Calculated properties

According to r2SCAN+U, Ra₂U₂O₇ (space group Fd3̄m) has a density of 8.73 g/cm³ and an energy above competing phases of 97 meV/atom.

At the r²SCAN level, ordered Ge₀.₉Si₀.₁ (space group I4̄) shows a density of 5.03 g/cm³, an energy above competing phases of 3 meV/atom and a cohesive energy of 3.96 eV/atom.

At the r²SCAN level, D03-ordered Fe₃Be shows a density of 6.75 g/cm³, a cohesive energy of 4.44 eV/atom and a states at Fermi level of 0.634 per eV per atom.

At the r²SCAN level, Mg₃IrO₆ (space group R3̄) shows a density of 5.54 g/cm³, an energy above competing phases of 27 meV/atom and a cohesive energy of 5.00 eV/atom.

According to optB86b-vdW, Cu₂F (space group R3̄m) has a density of 7.43 g/cm³, an energy above competing phases of 115 meV/atom and a states at Fermi level of 0.16 per eV per atom.

According to r2SCAN+U, NiMn5O12 (space group Cmmm) has a density of 5.31 g/cm³ and an energy above competing phases of 66 meV/atom.

According to r²SCAN, KBa₂V₄Si₂N₁₁ (space group P4bm) has a density of 4.17 g/cm³, an energy above competing phases of 43 meV/atom and a cohesive energy of 5.40 eV/atom.

At the r2SCAN+rVV10 level, monoclinic zirconia shows a density of 5.84 g/cm³ and a cohesive energy of 7.69 eV/atom. Measurements on it find a density of 5.69 g/cm³ (baddeleyite) and a cohesive energy of 7.562 eV per atom (monoclinic, 0 K).